{"compound": "Co(0001)–ML SnS2 interface", "method": "r2SCAN+rVV10 with HSE06 band edges", "remark": "the sheet didn't stay whole; this method failed a lab check: a barrier's change between two contacts, against spectra", "n-type Schottky barrier [eV]": 0.341, "p-type Schottky barrier [eV]": 2.122}